Calculated properties

tetragonal HfZrMoNi (space group P4mm) was studied in DFT-PBEsol, where its atomic volume equals 16.8 A^3/atom.

Within hybrid DFT (HSE06), monoclinic Hg2Cd2Se3Te (space group Pm) (+1.5% biaxial strain in the (100) plane) is found to have a calculated lowest direct band-gap energy E_dir of 0.299 eV.

Measurements on unstrained Fe0.5Ni0.5 (alloy, Fm-3m) find a saturation moment per atom of 1.56 μB (single crystal, 300 K, disordered, volume magnetization). L10 NiFe (+1.2% shear strain between [001] and [100]) was studied in DFT-PBEsol, where its magnetization M equals 1.61 μB/atom.

Within DFT-PBEsol, monoclinic Ag2HgSiSe3Te (space group Cm) (+0.75% biaxial strain in the (001) plane) is found to have a DOS near EF (about ±0.2 eV) of 0.067 states/eV per atom, a strain energy of 0.374 meV/atom and an avg. in-plane stress (+ = tension) of 0.301 GPa.

Within BEEF-vdW, Ti6Nb3NiPd2 (space group Cmmm) (+3.38% shear strain between [100] and [001]) is found to have a DOS near EF (about ±0.4 eV) of 1.095 states/eV per atom, a strain energy of 3.536 meV/atom and a shear stress σs of 2.079 GPa.

wurtzite BSb was studied in AFQMC, where its atomisation energy per atom equals 4.149 eV/atom.

tetragonal GaAl2P3 (space group I-4m2) (+2% biaxial strain in the (001) plane) was studied in PBEsol+D3(BJ), where its strain energy equals 6.238 meV/atom and its avg. in-plane stress (+ = tension) equals 2.448 GPa.

cubic TaPtAl (space group F-43m) (-2.4% uniaxial strain along [110]) was studied in hybrid DFT (HSE06), where its calculated lowest direct band-gap energy E_dir equals 0.855 eV.